Computed values

r²SCAN+rVV10 predicts that the reaction RuCpEt(CO)2 → Ru(C5H5)Et(CO)* + CO (RuCpEt(CO)2 = dicarbonyl(cyclopentadienyl)(ethyl)ruthenium) at a full inhibitor layer of (dimethylamino)trimethylsilane (bound by SiMe3(NMe2) + H* → SiC3H9* + C2H7N; 0.7 per nm²) on methylated a-SiO2 slab modeling SiOCH, bearing 2.8 Si-CH3 groups and 1.4 OH groups per nm² (cell footprint 1.45 nm²) (remark: an unconfirmed saddle; one patch of a glass that a learned potential made; the slab may have a lower form) has a Bader atomic charge of the O atom taking part in the reaction, at the transition state of -1.68 e, a Bader atomic charge of the Ru atom taking part in the reaction, at the transition state of 0.81 e and a Bader atomic charge of the C atom taking part in the reaction, at the transition state of 1.15 e.
r²SCAN+rVV10 predicts that the reaction SiH3(nBu) → SiH2(nBu)* + H* (SiH3(nBu) = butylsilane) on amorphous Al2O3 with 7.2×10¹⁴ OH/cm² (cell footprint 1.11 nm²) (remark: one patch of a glass that a learned potential made; the slab has a lower form) has a Bader atomic charge of the O atom taking part in the reaction, at the transition state of -1.75 e, a Bader atomic charge of the Al atom taking part in the reaction, at the transition state of 2.54 e, a Bader atomic charge of the Si atom taking part in the reaction, at the transition state of 2.92 e and a Bader atomic charge of the H atom taking part in the reaction, at the transition state of -0.74 e.